Computed values

carbon substituting for oxygen together with added hydrogen near the amorphous HfO$_2$/amorphous In$_2$O$_3$ interface, a-In$_2$O$_3$ side of interface 1, d = 2.3 Å | HISS (remark: one site in one model; shallow levels aren't counted; the passivant doesn't stay bonded at the defect; includes a wider rearrangement of the stack; its depth differs with its charge) | stable charge across the gap of amorphous In2O3 7 e